First-principles data

HSE06 ΔSCF on r²SCAN+rVV10 geometries gives a surface O atom (bonded to Si, and to Sn of the adsorbate; level with the adsorbate-free surface's top heavy atom) beside the adsorbed product of the step O-H* + Sn(NMe2)4 → O-Sn(NMe2)3* + HNMe2 on dimerized Si(100) (2×1) fully covered by OH/H pairs, one per dimer, with the OH groups in line along one side of the row (θ = 0.85 nm⁻²) (remark: its lab check passed, but had no case like this; the surface is metastable, as it has a lower form; the product may have lower forms) an E_B(O 1s) (adsorbate-free surface E_vac = 0, calibrated to one experimental line) of 535.27 eV.

HSE06 gives Hf_Ga defect near the interface between amorphous HfO2 and the amorphous InGa3Zn2O8 beneath it (2.8 Å from interface 1 in a-InGa3Zn2O8, coordinated by 4 O) (remark: one site in one model; shallow levels aren't counted; includes a wider rearrangement of the stack) an equilibrium charge state over the entire bandgap of amorphous InGa3Zn2O8 of 1 e.

r²SCAN+rVV10 predicts that an otherwise bare NiSi(010) slab (Pnma, with b the smallest lattice parameter) carrying 14.2 S adatoms per nm² (cell area 1.13 nm²) (remark: a rebuilt layer, which a real surface needn't reach; the starting surface has a lower form) has a mean net atomic charge (Bader) before modification, surface Si that gains 1 added S neighbors of 0.29 e, a mean Bader charge of surface Si bonded to 1 added S, after modification of 0.97 e, a mean bond length before surface modification of the Si–Ni and Si–Si backbonds that stay unbroken (surface Si that binds 1 of the added S atoms) of 2.365 Å and a mean interatomic distance along the retained back-bonds between surface Si bound to 1 newly introduced S and its Ni and Si neighbours, following modification of 2.305 Å.

r²SCAN on r²SCAN+rVV10 geometries predicts that an In atom (in C2H6In; bonded to 2 C, and to 2 O of the surface) of the adsorbed product of the step O-H* + InMe3 → O-InMe2* + CH4 on hydroxylated hexagonal La2O3(0001) (10.0 OH/nm²) (θ = 0.83 nm⁻²) (remark: one of several forms of this termination; the surface is metastable, as it has a lower form; the product may have lower forms) has a net Bader charge of the indium atom in the ground state of 1.43 e.

r²SCAN predicts that an O atom (bonded to 4 Zn; 2.96 Å from the defect) at an O vacancy holding one H (charge -1; as H on metal; the missing O was bonded to 1 Ga and 3 Zn; nearest metals Ga at 1.7 Å, Zn at 1.9 Å, Zn at 2.1 Å, Zn at 2.3 Å and Ga at 3.5 Å) in amorphous GaZnO_x (Ga/Zn = 1/2) (remark: not checked against measurements; a learned potential made the glass; metals trap two of the electrons, and in HSE06 such forms are almost never as stable as charge +1; without the cell's charged background, about 0.2 eV higher per unit of positive charge; with the core hole its sign may differ) has an initial-state ΔBE(O 1s) vs. the O mean in the defect-free film of -0.40 eV and an O 1s binding energy shift in the initial-state approximation, relative to the same atom without the defect of -0.26 eV.

HSE06 gives migration of the Ti_Zn–V_Zn pair in zinc-blende ZnS [No. 216] (path: the lowest for long-range travel, charge 0) (remark: a rival form or path lies close; not checked against measurements) a migration volume (positive if pressure raises the barrier) of 4.8 Å³, a rate of change of the diffusion barrier with equibiaxial tensile strain in the (001) plane, lowest value over orientations of -45 meV/%, a dE_m/dε for in-plane biaxial strain, (001) plane (ε > 0 in tension, max. over orientations) of 35 meV/%, a (∂E_m/∂ε)_min over orientations, uniaxial stress along [110], tension positive of -23 meV/% and a highest change in migration barrier per unit tensile strain over all orientations, uniaxial stress along [110] of 43 meV/%.

HSE06-D3(BJ)//r²SCAN+rVV10 gives the reaction Ta-O-H* + SiH(NMe2)3 → Ta-O-SiH(NMe2)2* + HNMe2 (next cycle's ligand exchange; following O-H* + TaCl5 → O-TaCl4* + HCl and then O-TaCl4* + H2O → O-TaCl3(OH)* + HCl and then O-TaCl3(OH)* + H2O → O-TaCl2(OH)2* + HCl and then O-TaCl2(OH)2* + H2O → O-TaCl(OH)3* + HCl and then O-TaCl(OH)3* + H2O → O-Ta(OH)4* + HCl; the grafted Ta is bonded to one O and one OH of the surface) on α-cristobalite SiO2(101) with 4.9 single silanols per nm² (1.63 nm² cell) a calculated band gap of the thin slab before the reaction step (surface states included) of 6.96 eV, a vacuum-referenced highest occupied level of the unreacted slab of -8.42 eV, an E_LUMO of the slab vs. vacuum (before the step) of -1.46 eV, a calculated gap between the highest occupied and lowest unoccupied levels of the reacted thin slab (surface states included, any gaseous product removed) of 4.54 eV, an energy of the slab's highest occupied state with respect to vacuum after reaction and desorption of any gaseous byproduct of -5.80 eV and a slab LUMO energy relative to vacuum after the reaction step (any gaseous product removed) of -1.27 eV.

DD-PBE0 gives interstitial H at the (110) twin boundary in monoclinic HfO2 (charge number -1, interfacial solute concentration of one atom per 1.15 nm^2) (remark: not checked against measurements; no finite-size charge correction) a lowest segregation energy relative to an interstitial site in bulk HfO2 (negative = favored) of -0.33 eV.

PBEsol ΔSCF on r²SCAN+rVV10 geometries predicts that a C atom (bonded to 2 H, C and Si) of intact adsorbed (3-aminopropyl)triethoxysilane on amorphous Al2O3 with a surface OH density of 7.2 nm⁻² (θ = 0.45 nm⁻²) (remark: not checked against measurements; one small patch, and a learned potential made the glass; the surface is metastable, as it has a lower form) has a core-level C 1s binding-energy shift (relative to C bonded to 2 H, C and Si in gaseous APTES) of 0.00 eV.

HSE06-D3(BJ)//r²SCAN+rVV10 gives the reaction Si3H8(g) → Si2H5* + SiH3* (dissociative adsorption) at the two atoms of one dimer (bare Ge and bare Ge) on Cl/Ge(001)-(2×1), Cl-covered everywhere but the reaction site (surface supercell of 2.56 nm²) (remark: r2SCAN+rVV10 missed its lab check on barriers; one fragment hasn't reached its own site; other bonds change too) a barrier for the reverse reaction of 0.14 eV.

DD-RSH-CAM gives a substitutional Sr impurity at the Ge site (Sr_Ge) in ordered GeSe0.25S0.75 [No. 2] (chemically ordered alloy, 2i site, 3 S neighbors, mean bond length 2.44 Å) an only stable charge state of 0.00 e.

DD-PBE0 on HSE06 geometries predicts that the complex formed by a N monovacancy and a substitutional B impurity at the Al site (V_N–B_Al) in wurtzite aluminium nitride (charge 0, spin 1/2, about Cs symmetry, nucleus: B with 3 N at 1.60 to 1.62 Å, part of the defect and with the most spin) has an isotropic component of the boron-11 hyperfine interaction of 203 MHz, an axial part b of the boron-11 hyperfine tensor (where A∥ = a + 2b) of 30.6 MHz, a ¹¹B nuclear quadrupole coupling eQV_zz/h of -0.14 MHz and a net spin within the atom's Voronoi cell of 0.520 electrons.

HSE06-D3//r²SCAN+rVV10 predicts that MoO2Cl2 adsorbed on GaN(10-10) with one NH2 on each top Ga and one H on each top N (undissociated, 1.01 molecules/nm²) (remark: not checked against measurements) has an adsorbate binding energy E_b (more negative = stronger binding) of -1.91 eV.

LAK on r²SCAN geometries gives an O atom (bonded to 1 Ga and 2 Zn; 2.84 Å from the defect) at an O vacancy holding two H (charge 0; as two H on metals; the missing O was bonded to 1 In and 2 Ga; nearest metals In at 1.9 Å, Ga at 2.0 Å, Ga at 2.5 Å, Ga at 3.2 Å and Ga at 3.6 Å) in a-InGaZnO (In:Ga:Zn = 2:3:1) (remark: such values missed their lab check; a learned potential made the glass; includes a lasting rearrangement of the glass) a ¹⁷O quadrupole coupling constant (C_Q) of 3.41 MHz.

LAK on r²SCAN geometries gives an In atom (bonded to 6 O; 3.78 Å from the defect) at an O vacancy holding one H (charge -1; as H on metal; the missing O was bonded to 2 In, 1 Ga and 1 Zn; nearest metals Ga at 1.6 Å, In at 2.1 Å, In at 2.2 Å, Zn at 2.9 Å and Zn at 3.0 Å) in amorphous In-Ga-Zn oxide (In:Ga:Zn = 3:2:1) (remark: such values missed their lab check, which had only other elements; a learned potential made the glass; it may ionize in a larger cell; metals trap two of the electrons, and in HSE06 such forms are almost never as stable as charge +1; the sign means little, as η is near 1) a QCC C_Q for In-115 of 199 MHz.

TASK predicts that an N vacancy near the pseudomorphic Al0.5Ga0.5N/GaN(0001) interface (0.9 Å into the GaN from interface 2 (N-face (000-1) GaN against Al0.5Ga0.5N), site bonded to 1 Al + 3 Ga) (remark: one site in one model; a metastable level in HSE06; the same calculation in HSE06 missed its lab check) has an E(+3/+2) − E_V, with E_V of GaN of 0.19 eV.

r²SCAN ΔSCF on r²SCAN+rVV10 geometries gives a Co atom (bonded to 7 C, and to Si of the surface) of intact adsorbed CoCp(CO)2 on clean β-Si3N4(0001) slab (θ = 0.67 nm⁻²) (remark: not checked against measurements; the surface is metastable, as it has a lower form; less sure for a transition metal in a compound) a ΔE_B(Co 2p3/2) w.r.t. Co bonded to 7 C in gas-phase CpCo(CO)2 of -0.52 eV, an initial-state part of the Co 2p3/2 shift (relative to Co bonded to 7 C in gaseous CoCp(CO)2) of 0.90 eV and a final-state (screening) part of the Co 2p3/2 shift (relative to Co bonded to 7 C in gaseous CoCp(CO)2) of -1.42 eV.

TASK on r²SCAN geometries gives AlAs (space group F-43m) doped with 3.4×10²⁰ cm⁻³ Be occupying 1.56% of the Al sublattice (periodically repeated neutral dopants, lattice constants fixed at the undoped r2SCAN values, no SOC) (remark: the same calculation in HSE06 missed its lab check) a calculated shift in bandgap energy from the undoped to the doped crystal (host-like band edges) of -0.024 eV.

TASK gives the indium vacancy near the interface between Al2O3 and As-terminated In0.5Ga0.5As(001) (5.4 Å into the In0.5Ga0.5As from interface 2, lower As-terminated (001) In0.5Ga0.5As surface against Al2O3, 4 As nearest neighbours) (remark: one site in one model; shallow levels aren't counted; the defect moves or rebonds away from this site) a q(E_F = E_VBM), In0.5Ga0.5As of 1 e and a stable charge state at the CBM of In0.5Ga0.5As of -1 e.

BEEF-vdW on rev-vdW-DF2 geometries predicts that an ordered monolayer of the carboxylic acid C7H5F9O2 (R-COOH → RCOO* + ½ H2, R = 1H,1H,2H,2H-perfluorohexyl) on pristine Ir(111) (Γ = 3.14 molecules nm⁻², 2/cell) (remark: not checked against measurements) has a work function of the bare surface of 5.72 eV.

PBEsol predicts that the band of the In-N stretch of N bonded to two C and In (mixed with the skeletal bend at N bonded to two C and In; one mode per cell) at the reacting site after the step SiMe3(NMe2) → SiMe3* + NMe2* on clean InAs(110) (simulation cell of 1.6 nm²) (remark: not checked against measurements; the product may have lower forms) has an out-of-plane IR intensity per cell of 1.8 km/mol.

r²SCAN+rVV10//rev-vdW-DF2 gives the reaction Ni(acac)* → Ni* + acac* on Al-terminated Ni2Al3(10-11) (acac: acetylacetonate) (remark: this method puts whole depositions too far uphill) an energy of reaction with all species adsorbed separately of 0.08 eV.

PBEsol gives zinc blende AlN with Nd on 4.17% of the cation sites (stress-free, one quasi-random Al46Nd2N48 cell) (remark: not checked against measurements) a relative energy with respect to the wurtzite phase of 50.0 meV per formula unit.

TASK on r²SCAN geometries gives AlAs (space group F-43m) doped with 3.4×10²⁰ cm⁻³ Si occupying 1.56% of the As sublattice (periodically repeated neutral dopants, lattice constants fixed at the undoped r2SCAN values, no SOC) (remark: not checked against measurements; its carriers are neither clearly free nor bound) a shift of the conduction band minimum on doping, referenced to the host atomic cores of 0.017 eV, a spectral weight retained by the conduction band edge of 100 % and a Si character of the CBM of 0.5 %.

HSE06-D3//r²SCAN+rVV10 gives clean monoclinic WO3(001) substrate after WF6 adsorption (undissociated, 0.92 molecules/nm²) (remark: not checked against measurements) an adsorbate binding energy E_b (more negative = stronger binding) of -0.67 eV.

r²SCAN+rVV10 predicts that Janus monolayer SnSiTe2 of SnS type with Si–Te in the top sublayer and Sn–Te in the bottom sublayer (without the polar distortion, at its own equilibrium lattice) (remark: not checked against measurements) has a relative energy E_rel with the polar configuration as reference of 126.46 meV per 4-atom cell.

HSE06 predicts that an O vacancy near the interface of amorphous Al2O3 on bixbyite In2O3(001) (5.1 Å into the amorphous Al2O3 from interface 2, at a site bonded to 3 Al) (remark: one site in one model; one charge is only metastable; this method missed its lab check; includes rebonding) has a vertical level above valence band of bixbyite In2O3 (charge 0 to +1) of 1.68 eV, a lattice relaxation energy following the vertical 0 → +1 transition of 2.01 eV and a configuration coordinate displacement ΔQ for the +1/0 transition of 4.2 amu^½ Å.

HSE06 gives the complex formed by a substitutional N impurity at the O site and a substitutional Al impurity at the Zr site (N_O–Al_Zr) in ordered Hf0.5Zr0.5O2 [No. 7] (polar orthorhombic phase, Hf and Zr in alternate (001) planes, charge +1, spin 1/2, on the O site with 1 Hf and 2 Zr at a mean 2.11 Å, about C1 symmetry, nucleus: Hf with 7 O at 2.05 to 2.27 Å, 3.06 Å from the atom with the most spin) a net spin within the atom's Voronoi cell of 0.009 electrons, a s contribution to the site's PAW-sphere spin magnetisation of 0.001 electrons, an integrated p spin density inside the atomic PAW sphere of 0.001 electrons and an integrated d spin density inside the atomic PAW sphere of 0.006 electrons.

LAK on r²SCAN geometries predicts that a Zn atom (bonded to 4 O; to 5 O without the defect; 3.70 Å from the defect) at an O vacancy holding two H (charge 0; as two H on metals; the missing O was bonded to 2 In and 2 Zn; nearest metals In at 2.0 Å, Zn at 2.0 Å, Zn at 2.2 Å, In at 2.7 Å and Ga at 3.3 Å) in a-InGaZnO4 cooled at a rate of 3 × 10¹² K/s (remark: such values missed their lab check; a learned potential made the glass) has a C_Q(⁶⁷Zn) of 30.3 MHz.

CCSD(T)//ωB97X-D3(BJ) predicts that the dissociative (e,2e) ionization of gas-phase Mn(OH)(CO)3 to CO⁺ and neutral Mn(OH)(CO)2 (remark: not checked against measurements; some of this molecule's thresholds have a large triples correction; a ground state's spin is unsure; spin-contaminated) has a thermochemical threshold at 0 K of 15.70 eV.

rev-vdW-DF2 predicts that 3-atom palladium cluster on an unsupported MoS2 monolayer with one out of 16 upper-layer S atoms missing (adsorbed without reacting with the surface) (remark: the same calculation in r2SCAN+rVV10 missed its lab check; only one of the forms has an atom in the vacancy; the flat form isn't level) has an energy of the non-flat (heaped or upright) geometry referenced to the flat-lying geometry of 3.04 eV.

RPBE//rev-vdW-DF2 predicts that the reaction Rh(EtCp)(cod)* → Rh(cyclo[CH2CH2CHCHCH2CHCHCH])(EtCp)* + H* on Rh(111) precovered with 5.7 NH per nm² (1.57 nm² cell, cod: 1,5-cyclooctadiene) (remark: any barrier to entering the layer is left out) has a TS energy vs. gas-phase reactant of 2.45 eV.